Simulation summary

When a F dopant on an O site next to an Al vacancy defect (F_O–Vac_Al) in α-alumina (R-3c, #167) (charge -2, atom: Al with 5 O at 1.84 to 1.93 Å and 1 F at 2.09 Å, 2.1 Å from the defect) is calculated with PBEsol ΔSCF on r2SCAN geometries (remark: such values missed their lab check, which had only other elements), the core-level Al 2p binding-energy shift (relative to the perfect crystal) is -0.70 eV.